Calculated properties

| Crystal | Space group | Case | Method | Remark | Result |
|---|---|---|---|---|---|
| (010)-oriented AgFeV₂O₇ surface | No. 2 | - | r²SCAN+U | - | surface energy 0.39 J/m² |
| Li₅Ni₂CoMn₂O₁₀ | No. 1 | - | r²SCAN+U+rVV10 | - | computed least direct gap 1.83 eV |
| Ag₂InGaTe₄ | No. 82 | - | r²SCAN | - | volume 32.4 Å³ per atom |
| SrZrO₃ | No. 62 | - | an optimally tuned hybrid (PBE-based) | - | tuned share of exact exchange at short range 25.8 %; spread of the Wannier function that it's tuned on 1.24 Å² |
| Tl₂MoO₄ | No. 5 | - | r²SCAN | - | density 6.91 g/cm³; energy above competing phases -85 meV/atom; cohesive energy 4.70 eV/atom |
| TmFe₄Si₂ | No. 136 | no spin | r²SCAN | - | density 8.38 g/cm³; states at Fermi level 1.474 per eV per atom |
| (001)-oriented W₂Al surface | No. 140 | - | r²SCAN | - | surface energy 2.84 J/m² |
| TlAg₇Ga₈O₁₆ | No. 12 | - | r²SCAN | - | electronic permittivity by r2SCAN 6.56 |
| beta-Al₂TiO₅ | - | Ag at an interstitial site | r²SCAN | - | binding energy of one added Ag atom -3.48 eV; volume that one added Ag atom takes up 8.6 Å³; change of the cell's net moment with one Ag atom added 0.99 μB |
| SrLaFeTiO6 | F-43m | - | r²SCAN+U+rVV10 | - | volume 12.0 Å³ per atom |
| Hf₃Al₃C₅ | No. 194 | - | r²SCAN | - | energy of formation -0.72 eV per atom |
| Nd₂Sn₂O₇ | No. 227 | - | r²SCAN | 4f moments left out | net moment 0.00 μB per atom |